Simulation summary

PBE0-D3(BJ) predicts that the gas-phase reaction TiCl3(Me-amd) → TiCl3 + Me-amd (Me-amd: N,N'-dimethylacetamidinato) has a r_min(Ti–N), leaving ligand, reactant of 2.014 Å, a d_max(Ti-N) to the leaving ligand in the reactant of 2.070 Å, a total Mayer-Wiberg bond order to the leaving ligand of 1.18, a Bader fragment charge of the leaving ligand before dissociation of -0.40 e and a ΔE_elec for dissociation into unrelaxed fragments of 432 kJ mol⁻¹.